Simulation summary

interstitial F in amorphous In-Ga-Zn oxide (In:Ga:Zn = 1:1:4), at a site where it rests at charge -1 as a fluoride ion, with F bonded to Zn at 1.96 Å, Zn at 2.03 Å, Fermi level at the conduction band minimum, against ½F2 | DD-PBE0 (remark: a learned potential made the glass; not checked against measurements; one site in one model) | E^f (q = -1): -3.53 eV
InGaZnO$_{4}$ (amorphous, quench rate = 270 K/ps), Ga atom (neighbours O at 1.79, 1.85 and 1.88 Å; H at 1.58 Å; nearest metal Zn at 2.93 Å; 1.58 Å from the defect) at an O vacancy holding one H (charge -1; as H on metal; the missing O was bonded to 2 In and 2 Ga; nearest metals Ga at 2.1 Å, In at 2.4 Å, Ga at 2.4 Å, In at 2.8 Å and In at 3.2 Å) | r²SCAN ΔSCF (remark: not checked against measurements; a learned potential made the glass; it may ionize in a larger cell; metals trap two of the electrons, and in HSE06 such forms are almost never as stable as charge +1; includes a lasting rearrangement of the glass; without the cell's charged background, about 0.2 eV higher per unit of positive charge) | Ga 2p core-level shift (CLS) from the mean Ga binding energy in the pristine film: -0.75 eV